First-principles data

We ran LAK on r2SCAN geometries on an O atom (bonded to 2 Ga and 1 Zn; 3.68 Å from the defect) at interstitial H (charge +1; as a hydroxyl; nearest metals Ga at 2.5 Å, Ga at 2.5 Å, Zn at 2.9 Å, In at 3.0 Å and In at 4.0 Å) in amorphous multicomponent oxide with In, Ga and Zn cations in a mole ratio of 1:2:1 (remark: such values missed their lab check; a learned potential made the glass; includes a lasting rearrangement of the glass) and found that its ¹⁷O NMR quadrupolar coupling parameter C_Q is 4.66 MHz.

We ran LAK on r2SCAN geometries on an O atom (bonded to 1 In, 1 Ga and 1 Zn; 3.79 Å from the defect) at an O vacancy holding one H (charge -1; as H on metal; the missing O was bonded to 2 In, 1 Ga and 1 Zn; nearest metals In at 1.7 Å, Ga at 2.0 Å, In at 2.4 Å, Zn at 2.7 Å and Zn at 3.4 Å) in a-InGaZnO4 at a low density of 4.75 g/cm³ (remark: such values missed their lab check; a learned potential made the glass; it may ionize in a larger cell; metals trap two of the electrons, and in HSE06 such forms are almost never as stable as charge +1) and found that its ¹⁷O NMR quadrupolar coupling parameter C_Q is 4.43 MHz.

When an O atom (bonded to 2 In and 1 Ga; 3.97 Å from the defect) at interstitial H (charge +1; as a hydroxyl; nearest metals Ga at 2.5 Å, In at 2.6 Å, Ga at 2.6 Å, In at 2.7 Å and In at 2.9 Å) in amorphous In-Ga-O with In:Ga = 1:2 is calculated with r2SCAN (remark: such values missed their lab check; a learned potential made the glass), the ¹⁷O NMR quadrupolar coupling parameter C_Q is 3.53 MHz and the asymmetry parameter of the nuclear quadrupole interaction is 0.74.

We ran LAK on r2SCAN geometries on an O atom (bonded to 3 In at 2.08 to 2.17 Å) in amorphous In-Zn-O with In:Zn = 2:1 (sample 7, generated by quenching, no defect introduced) (remark: such values missed their lab check; a learned potential made the glass) and found that its ¹⁷O NMR quadrupolar coupling parameter C_Q is 5.21 MHz.

When an O atom (bonded to 1 Ga and 2 Zn; 3.66 Å from the defect) at an O vacancy holding one H (charge +1; as H on metal; the missing O was bonded to 1 Ga and 3 Zn; nearest metals Zn at 1.7 Å, Zn at 2.0 Å, Ga at 2.1 Å, Zn at 2.9 Å and Ga at 3.4 Å) in amorphous Ga-Zn-O with Ga:Zn = 1:1 is calculated with LAK on r2SCAN geometries (remark: such values missed their lab check; a learned potential made the glass), the ¹⁷O NMR quadrupolar coupling parameter C_Q is 4.95 MHz.

When an O atom (bonded to 3 In and 1 Ga at 1.88 to 2.34 Å) in amorphous multicomponent oxide with In, Ga and Zn cations in a mole ratio of 5:1:6 (sample 7, generated by quenching, no defect introduced) is calculated with LAK on r2SCAN geometries (remark: such values missed their lab check; a learned potential made the glass), the ¹⁷O NMR quadrupolar coupling parameter C_Q is 3.34 MHz.

We ran LAK on r2SCAN geometries on an O atom (bonded to 4 Zn; 3.10 Å from the defect) at an O vacancy holding two H (charge +2; as one H on metal and a hydroxyl; the missing O was bonded to 4 Zn; nearest metals Zn at 1.9 Å, Zn at 1.9 Å, Zn at 2.3 Å, Zn at 2.9 Å and Zn at 3.1 Å) in amorphous Ga-Zn-O with Ga:Zn = 1:5 (remark: such values missed their lab check; a learned potential made the glass) and found that its ¹⁷O NMR quadrupolar coupling parameter C_Q is 2.68 MHz.

When an O atom (bonded to 3 Ga; 2.93 Å from the defect) at an O vacancy holding one H (charge +1; as H on metal; the missing O was bonded to 1 In, 2 Ga and 1 Zn; nearest metals Ga at 1.8 Å, In at 2.3 Å, Ga at 2.8 Å, Zn at 2.9 Å and Zn at 3.2 Å) in amorphous multicomponent oxide with In, Ga and Zn cations in a mole ratio of 1:4:1 is calculated with LAK on r2SCAN geometries (remark: such values missed their lab check; a learned potential made the glass; the sign means little, as η is near 1), the ¹⁷O NMR quadrupolar coupling parameter C_Q is 4.03 MHz.

We ran r2SCAN with semicore states on an O atom (bonded to 3 In and 1 Zn at 2.03 to 2.32 Å) in amorphous In-Zn-O with In:Zn = 5:1 (sample 4, generated by quenching, no defect introduced) (remark: such values missed their lab check; a learned potential made the glass) and found that its ¹⁷O NMR quadrupolar coupling parameter C_Q is 4.53 MHz.

When an O atom (bonded to 2 Ga and 1 Zn at 1.84 to 1.97 Å) in amorphous Ga-Zn-O with Ga:Zn = 2:1 (sample 5, generated by quenching, no defect introduced) is calculated with LAK on r2SCAN geometries (remark: such values missed their lab check; a learned potential made the glass), the ¹⁷O NMR quadrupolar coupling parameter C_Q is 5.07 MHz.

We ran HSE06 on r2SCAN geometries on an O atom (bonded to 2 Ga; 3.94 Å from the defect) at interstitial H (charge -1; as a hydroxyl; nearest metals Ga at 2.3 Å, Zn at 2.5 Å, Zn at 2.8 Å, Ga at 2.9 Å and In at 2.9 Å) in amorphous In-Ga-Zn oxide (In:Ga:Zn = 2:3:1) (remark: such values missed their lab check; a learned potential made the glass; it may ionize in a larger cell; metals trap two of the electrons, and in HSE06 such forms are almost never as stable as charge +1) and found that its ¹⁷O NMR quadrupolar coupling parameter C_Q is 5.38 MHz.

We ran r2SCAN on an O atom (bonded to 2 In and 1 Ga; 2.88 Å from the defect) at interstitial H (charge +1; as a hydroxyl; nearest metals Zn at 2.5 Å, Zn at 2.5 Å, Ga at 2.5 Å, In at 2.7 Å and In at 3.2 Å) in amorphous multicomponent oxide with In, Ga and Zn cations in a mole ratio of 2:1:2 (remark: such values missed their lab check; a learned potential made the glass) and found that its ¹⁷O NMR quadrupolar coupling parameter C_Q is 4.29 MHz and its asymmetry parameter of the nuclear quadrupole interaction is 0.50.

We ran HSE06 on r2SCAN geometries on an O atom (bonded to 1 In, 1 Ga and 2 Zn; 2.72 Å from the defect) at an O vacancy holding one H (charge -1; as H on metal; the missing O was bonded to 1 Ga and 2 Zn; nearest metals Ga at 1.6 Å, Zn at 1.7 Å, Zn at 2.3 Å, Zn at 3.1 Å and Zn at 3.2 Å) in amorphous In-Ga-Zn oxide (In:Ga:Zn = 1:1:4) (remark: such values missed their lab check; a learned potential made the glass; metals trap two of the electrons, and in HSE06 such forms are almost never as stable as charge +1) and found that its ¹⁷O NMR quadrupolar coupling parameter C_Q is 2.36 MHz.

We ran r2SCAN on an O atom (bonded to 1 In, 1 Ga and 2 Zn; to 1 Ga and 2 Zn without the defect; 3.62 Å from the defect) at interstitial H (charge -1; as a hydroxyl; nearest metals Zn at 2.5 Å, Zn at 2.6 Å, Ga at 2.7 Å, In at 2.9 Å and Zn at 3.0 Å) in amorphous multicomponent oxide with In, Ga and Zn cations in a mole ratio of 1:1:2 (remark: such values missed their lab check; a learned potential made the glass; metals trap two of the electrons, and in HSE06 such forms are almost never as stable as charge +1; includes a lasting rearrangement of the glass) and found that its ¹⁷O NMR quadrupolar coupling parameter C_Q is -2.20 MHz and its asymmetry parameter of the nuclear quadrupole interaction is 0.83.

When an O atom (bonded to 2 In and 1 Ga; 2.87 Å from the defect) (the lower in coupling of 2 such) at interstitial H (charge -1; as H on metal; nearest metals Ga at 1.6 Å, In at 2.1 Å, In at 2.6 Å, In at 3.2 Å and In at 3.5 Å) in amorphous In-Ga-O with In:Ga = 2:1 is calculated with HSE06 on r2SCAN geometries (remark: such values missed their lab check; a learned potential made the glass; usually not the lowest form at this charge), the ¹⁷O NMR quadrupolar coupling parameter C_Q is 4.67 MHz.

We ran r2SCAN on an O atom (bonded to 1 In and 2 Ga; 3.66 Å from the defect) at an O vacancy (charge 0; the missing O was bonded to 1 In and 2 Ga; nearest metals Ga at 1.5 Å, Ga at 1.7 Å, In at 2.2 Å, Ga at 3.5 Å and Ga at 3.6 Å) in amorphous In-Ga-O with In:Ga = 1:5 (remark: such values missed their lab check; a learned potential made the glass) and found that its ¹⁷O NMR quadrupolar coupling parameter C_Q is 6.07 MHz and its asymmetry parameter of the nuclear quadrupole interaction is 0.38.

When an O atom (bonded to 3 Ga; 2.71 Å from the defect) at an O vacancy (charge 0; the missing O was bonded to 3 Ga; nearest metals Ga at 1.4 Å, Ga at 1.6 Å, Ga at 2.3 Å, Ga at 3.1 Å and Ga at 3.6 Å) in non-crystalline Ga2O3 is calculated with LAK on r2SCAN geometries (remark: such values missed their lab check; a learned potential made the glass), the ¹⁷O NMR quadrupolar coupling parameter C_Q is 5.34 MHz.

We ran r2SCAN with semicore states on an O atom (bonded to 2 Ga and 1 Zn at 1.86 to 1.87 Å) in amorphous Ga-Zn-O with Ga:Zn = 5:1 (sample 7, generated by quenching, no defect introduced) (remark: such values missed their lab check; a learned potential made the glass) and found that its ¹⁷O NMR quadrupolar coupling parameter C_Q is 6.02 MHz.

When an O atom (bonded to 2 Ga and 1 Zn at 1.83 to 1.93 Å) in amorphous In-Ga-Zn oxide (In:Ga:Zn = 1:3:6) (defect-free, quenched sample 5) is calculated with LAK on r2SCAN geometries (remark: such values missed their lab check; a learned potential made the glass), the ¹⁷O NMR quadrupolar coupling parameter C_Q is 4.43 MHz.

We ran r2SCAN on an O atom (bonded to 1 In and 2 Ga; 2.12 Å from the defect) at an O vacancy (charge 0; the missing O was bonded to 1 In, 1 Ga and 2 Zn; nearest metals Ga at 1.7 Å, Zn at 2.0 Å, In at 2.4 Å, Zn at 2.5 Å and Ga at 3.2 Å) in amorphous In-Ga-Zn oxide (In:Ga:Zn = 3:2:1) (remark: such values missed their lab check; a learned potential made the glass; the sign means little, as η is near 1) and found that its ¹⁷O NMR quadrupolar coupling parameter C_Q is 5.28 MHz and its asymmetry parameter of the nuclear quadrupole interaction is 0.99.

We ran r2SCAN on an O atom (bonded to 1 In, 1 Ga and 1 Zn; to 2 In, 1 Ga and 1 Zn without the defect; 3.01 Å from the defect) at an O vacancy (charge +2; the missing O was bonded to 3 In; nearest metals In at 2.5 Å, In at 2.6 Å, In at 3.0 Å, Zn at 3.2 Å and Zn at 3.4 Å) in amorphous multicomponent oxide with In, Ga and Zn cations in a mole ratio of 3:1:2 (remark: such values missed their lab check; a learned potential made the glass) and found that its ¹⁷O NMR quadrupolar coupling parameter C_Q is 4.35 MHz and its asymmetry parameter of the nuclear quadrupole interaction is 0.52.

When an O atom (bonded to 1 In and 2 Ga at 1.85 to 2.19 Å) in amorphous In-Ga-O with In:Ga = 3:1 (sample 6, generated by quenching, no defect introduced) is calculated with LAK on r2SCAN geometries (remark: such values missed their lab check; a learned potential made the glass), the ¹⁷O NMR quadrupolar coupling parameter C_Q is 6.14 MHz.

When an O atom (bonded to 1 In, 1 Ga and 2 Zn; 3.56 Å from the defect) at interstitial H (charge -1; as H on metal; nearest metals Zn at 1.6 Å, In at 2.3 Å, In at 2.6 Å, Zn at 3.7 Å and Ga at 3.7 Å) in amorphous multicomponent oxide with In, Ga and Zn cations in a mole ratio of 3:1:1 is calculated with LAK on r2SCAN geometries (remark: such values missed their lab check; a learned potential made the glass; usually not the lowest form at this charge; includes a lasting rearrangement of the glass), the ¹⁷O NMR quadrupolar coupling parameter C_Q is -2.78 MHz.

We ran r2SCAN with semicore states on an O atom (bonded to 1 Ga and 2 Zn at 1.83 to 2.06 Å) in amorphous Ga-Zn-O with Ga:Zn = 1:2 (sample 5, generated by quenching, no defect introduced) (remark: such values missed their lab check; a learned potential made the glass) and found that its ¹⁷O NMR quadrupolar coupling parameter C_Q is 4.10 MHz.

When an O atom (neighbours In at 2.01 Å (which has 4 O), Zn at 2.01 Å (4 O), Zn at 2.12 Å (4 O), Zn at 2.27 Å (4 O); 2.29 Å from the defect) at an O vacancy (charge 0; the missing O was bonded to 1 In and 3 Zn; nearest metals Zn at 1.7 Å, Zn at 1.9 Å, Zn at 2.0 Å, In at 2.6 Å and Zn at 3.1 Å) in amorphous In-Zn-O with In:Zn = 1:5 is calculated with HSE06 on r2SCAN geometries (remark: such values missed their lab check; a learned potential made the glass; it may ionize in a larger cell), the ¹⁷O NMR quadrupolar coupling parameter C_Q is -3.16 MHz and the asymmetry parameter of the nuclear quadrupole interaction is 0.60.

We ran LAK on r2SCAN geometries on an O atom (bonded to 2 In and 2 Zn at 2.04 to 2.23 Å) in amorphous In-Zn oxide (In:Zn = 1:3) (defect-free, quenched sample 7) (remark: such values missed their lab check; a learned potential made the glass) and found that its ¹⁷O NMR quadrupolar coupling parameter C_Q is -3.21 MHz.

We ran r2SCAN on an O atom (bonded to 1 In and 2 Zn; 3.70 Å from the defect) at an O vacancy holding one H (charge -1; as H on metal; the missing O was bonded to 2 In and 2 Zn; nearest metals Zn at 1.9 Å, In at 1.9 Å, Zn at 2.4 Å, In at 2.6 Å and Zn at 3.0 Å) in amorphous In-Zn-O with In:Zn = 1:2 (remark: such values missed their lab check; a learned potential made the glass; it may ionize in a larger cell; metals trap two of the electrons, and in HSE06 such forms are almost never as stable as charge +1) and found that its ¹⁷O NMR quadrupolar coupling parameter C_Q is -2.36 MHz and its asymmetry parameter of the nuclear quadrupole interaction is 0.77.

We ran LAK on r2SCAN geometries on an O atom (neighbours In at 2.11 Å (which has 5 O), In at 2.14 Å (6 O), In at 2.18 Å (5 O); 3.76 Å from the defect) at an O vacancy with one H 2.5 Å away (charge -1; as H on metal; the missing O was bonded to 3 In; the metals nearest to the vacant site are In at 1.7 Å, In at 2.0 Å, In at 2.5 Å, In at 3.3 Å and In at 4.0 Å) in non-crystalline In2O3 (remark: such values missed their lab check; a learned potential made the glass; it may ionize in a larger cell; metals trap two of the electrons, and in HSE06 such forms are almost never as stable as charge +1) and found that its ¹⁷O NMR quadrupolar coupling parameter C_Q is 4.54 MHz and its asymmetry parameter of the nuclear quadrupole interaction is 0.54.

When an O atom (bonded to 2 In and 1 Ga; to 3 In and 1 Ga without the defect; 2.63 Å from the defect) at interstitial H (charge -1; as a hydroxyl; nearest metals In at 2.6 Å, In at 2.7 Å, In at 2.8 Å, Zn at 3.2 Å and In at 3.2 Å) in amorphous In-Ga-Zn oxide (In:Ga:Zn = 4:1:1) is calculated with HSE06 on r2SCAN geometries (remark: such values missed their lab check; a learned potential made the glass; it may ionize in a larger cell; metals trap two of the electrons, and in HSE06 such forms are almost never as stable as charge +1), the ¹⁷O NMR quadrupolar coupling parameter C_Q is 4.39 MHz.

We ran LAK on r2SCAN geometries on an O atom (bonded to 3 In and 1 Zn; to 3 In and 2 Zn without the defect; 2.33 Å from the defect) at an O vacancy (charge +2; the missing O was bonded to 3 In and 1 Ga; nearest metals In at 2.2 Å, In at 2.3 Å, In at 2.5 Å, Ga at 2.6 Å and Ga at 3.1 Å) in amorphous In-Ga-Zn oxide (In:Ga:Zn = 2:1:3) (remark: such values missed their lab check; a learned potential made the glass; the sign means little, as η is near 1) and found that its ¹⁷O NMR quadrupolar coupling parameter C_Q is -2.02 MHz.

We ran r2SCAN with semicore states on an O atom (bonded to 3 In and 1 Zn at 2.11 to 2.20 Å) in amorphous multicomponent oxide with In, Ga and Zn cations in a mole ratio of 2:1:1 (sample 8, generated by quenching, no defect introduced) (remark: such values missed their lab check; a learned potential made the glass) and found that its ¹⁷O NMR quadrupolar coupling parameter C_Q is -0.96 MHz.